Simulation summary

| Formula | Space group | Functional | Result |
|---|---|---|---|
| Li2MgI4 | Cmmm, #65 | hybrid DFT (HSE06) | density ρ 4.202 g/cm^3; average nearest-neighbor distance 2.942 Å; cell parameter a 8.550 Å; b 12.01 Å; c-axis length 4.202 Å; average first-shell bond length around the I site 2.974 Å |
| Sr3WSe6 | C2/m, #12 | DFT (r2SCAN) | density ρ 5.209 g/cm^3; average nearest-neighbor distance 2.687 Å; cell parameter a 12.43 Å; b 7.382 Å; c-axis length 7.566 Å; ∠(a, c) of the conventional cell 122.3 ° |